Calculated properties

A neutral C vacancy in Hf2Nb2CN3 (P2/m) (32-atom cell, from the pure elements) was studied in PET-OMAD-S (machine-learned potential), where its E_form equals 1.18 eV.

Within DFT-LDA, CaBiO2I (100) (No. 107) (8.0 Å film) is found to have an ionization potential of 5.62 eV.

Within DFT (PBEsol), Ca6VSO7 (No. 216) is found to have a crystal density of 3.236 g/cm3, an average distance from each atom to its closest neighbor of 2.176 angstrom, a lattice constant a of 9.632 angstrom, a mean nearest-neighbour (NN) separation for oxygen of 2.048 angstrom and a mean nearest-neighbour (NN) separation for sulfur of 2.520 angstrom.

Within r2SCAN+D3(BJ)-ATM, Al_Hf^{0} (6-fold site) in hafnium aluminum nitride Hf3AlN2 (No. 194) (48-atom cell) is found to have a density of states N(E) averaged over approximately EF ± 0.4 eV of 0.346 states/eV per atom.